Simulation summary

We ran r²SCAN on Bi24V2O41 [P222] and found that its n(Bi 6s) per atom summed over filled states is 1.7, its Bi 6s-band center vs. VBM (occupied states) is -8.82 eV, its n(Bi 6p) per atom summed over filled states is 1.4, its Bi 6p-band center vs. VBM (occupied states) is -4.02 eV, its n(V 3d) per atom summed over filled states is 3.0 and its V 3d-band center vs. VBM (occupied states) is -3.99 eV.